Calculated properties

Q: What does DFT (PBEsol) give for CuTlGeS4 (I-4)?
A: The lowest optical phonon at the zone centre (negative if imaginary) is 68.74 cm⁻¹.

Q: What does DFT (PBEsol) give for Rb2MgI4 (I4/mmm) (in the unit cell of Cs2MgI4)?
A: The lowest optical phonon at the zone centre (negative if imaginary) is 19.34 cm⁻¹, the mean electronic relative permittivity is 3.338, the long-wavelength refractive index (mean over directions) is 1.827 and the birefringence (extraordinary less ordinary index) is -0.046.

Q: What does r2SCAN meta-GGA give for Li3H3I2ClBr3 (Cm) (+1% biaxial strain in the (001) plane)?
A: The lowest optical phonon at the zone centre (negative if imaginary) is 29.77 cm⁻¹, the mean electronic relative permittivity is 2.784 and the long-wavelength refractive index (mean over directions) is 1.669.

Task: estimate the SevenNet-0 (machine-learned potential) result for SrNi (P63/mmc) (in the unit cell of BaNi).
Answer: lowest optical phonon at the zone centre (negative if imaginary) -95.84 cm⁻¹

Q: What does HSE06 hybrid DFT give for Cd2Si2PSbAs2 (C2) (ε_[010] = +2%, uniaxial)?
A: The lowest optical phonon at the zone centre (negative if imaginary) is 51.76 cm⁻¹.

Task: estimate the DFT (PBEsol) result for YInSc2Ga2N6 (Cm).
Answer: lowest optical phonon at the zone centre (negative if imaginary) 81.08 cm⁻¹, mean electronic relative permittivity 8.497 and long-wavelength refractive index (mean over directions) 2.915

Q: What does r2SCAN meta-GGA give for MnFe2 (Cmcm) (+1.2% (100) biaxial strain)?
A: The lowest optical phonon at the zone centre (negative if imaginary) is 162.2 cm⁻¹.

Task: estimate the HSE06 hybrid DFT result for BaZrN2O8 (P-3m1).
Answer: lowest optical phonon at the zone centre (negative if imaginary) -140.9 cm⁻¹

Q: What does r2SCAN meta-GGA give for InGa4P2As3 (R3m)?
A: The lowest optical phonon at the zone centre (negative if imaginary) is 43.65 cm⁻¹, the mean lattice thermal conductivity at 300 K is 26.89 W/(m K), the lattice thermal conductivity across the c axis at 300 K is 30.46 W/(m K) and the mean lattice thermal conductivity at 300 K with a single isotope of each element is 27.37 W/(m K).

Task: estimate the r2SCAN+D3(BJ)-ATM result for RbAuF6 (R-3).
Answer: lowest optical phonon at the zone centre (negative if imaginary) 78.89 cm⁻¹, mean electronic relative permittivity 2.489, long-wavelength refractive index (mean over directions) 1.578 and birefringence (extraordinary less ordinary index) 0.029

Task: estimate the r2SCAN meta-GGA result for CsRbSn2O3 (R-3m) (-1.6% (10-10) biaxial strain).
Answer: lowest optical phonon at the zone centre (negative if imaginary) 52.77 cm⁻¹

Task: estimate the MACE-MPA-0 (machine-learned potential) result for Ba6MgZnO8 (R32).
Answer: lowest optical phonon at the zone centre (negative if imaginary) 50.75 cm⁻¹

Q: What does PBEsol+D3(BJ) give for AgLi4NBr2 (R-3m)?
A: The lowest optical phonon at the zone centre (negative if imaginary) is 64.36 cm⁻¹.

Task: estimate the HSE06 hybrid DFT result for Ag5Al (P4/mmm) (uniaxially strained by +1.5% along [100], zero transverse strain).
Answer: lowest optical phonon at the zone centre (negative if imaginary) 55.35 cm⁻¹

Task: estimate the DFT (PBEsol) result for Ti4WRu3 (P4/mmm) (on the lattice of Ti4WCo3).
Answer: lowest optical phonon at the zone centre (negative if imaginary) 84.08 cm⁻¹

Q: What does DFT (PBEsol) give for BaZnIn2Ge (Imm2)?
A: The lowest optical phonon at the zone centre (negative if imaginary) is -31.93 cm⁻¹.